First-principles data

Compound & Symmetry & Case & Functional & Result \\
\hline
L12 ScIr3 & - & at 2 GPa & r2SCAN & DOS near E_F (about ±0.2 eV) 0.969 states/eV per atom; average Fermi velocity 4.137 10⁵ m/s; G_VRH 124.5 GPa; Hill-averaged Young's modulus 324.4 GPa; c11 366.1 GPa; c12 227.9 GPa \\
W2CoPt & Pmmm & on the lattice of W2IrPt & PBEsol & DOS near E_F (about ±0.2 eV) 0.785 states/eV per atom; average Fermi velocity 3.199 10⁵ m/s; spin polarization ratio near the Fermi energy 20.28 %; G_VRH 104.1 GPa; Hill-averaged Young's modulus 271.1 GPa; largest atomic spin magnetic moment 0.330 μB \\
Ge2Te3 & P-31m, #162 & +1.5% uniaxial strain along [0001] & TASK & DOS near E_F (about ±0.2 eV) 0.325 states/eV per atom \\
MgLa2CrO6 & R-3, #148 & +1.6% biaxial strain in the (0001) plane & WC & DOS near E_F (about ±0.2 eV) 0.538 states/eV per atom; spin polarization ratio near the Fermi energy 100 %; largest atomic spin magnetic moment 1.745 μB \\